First-principles data

With PBEsol, we obtain for tetragonal ZnAgTe2 in No. 122 (-1.5% axial strain in the [110] direction) a V/N of 29 Å³/atom.